{"formula": "CaY2Pd", "sg": "P4/mmm", "case": "(110) surface, 5.0 Å film", "xc": "r²SCAN", "vacuum work function [eV]": 2.8}
{"formula": "As2 Rb2 S1 Se3", "sg": "P1", "case": "Pb on the As site (site 1 of 2), 1 of 8 replaced", "xc": "PBEsol", "total spin moment per cell [μB]": 1, "largest atomic spin magnetic moment [μB]": 0.181}
{"formula": "Ga2 In1 N4 Sc1 (010) surface", "sg": "C2/m", "case": "d_slab = 7.8 Å", "xc": "HSE06", "calculated lowest direct band-gap energy E_dir [eV]": 0.524}
{"formula": "Co1 Rh1 Ta1 Zn1", "sg": "I4̄m2", "case": "neutral antisite Co on the Rh sublattice, periodic cell with 32 atoms", "xc": "PBEsol", "average DOS within approximately ±0.4 eV of the Fermi level [states/eV per atom]": 0.428}